Computed values

r²SCAN on HSE06 geometries predicts that the (Va_N + Sn_Ga) complex in wurtzite gallium nitride (charge +1, spin 1/2, about C1 symmetry, nucleus: Ga with 4 N at 1.94 to 1.96 Å, 5.18 Å from the atom with the most spin) (remark: the isotropic part lacks core polarization; in a test radical the isotropic part was over 25% off the all-electron value) has a Fermi contact term for ⁶⁹Ga of 54.5 MHz and a dipolar hyperfine coupling T(⁶⁹Ga) (A∥ = A_iso + 2T) of 3.58 MHz.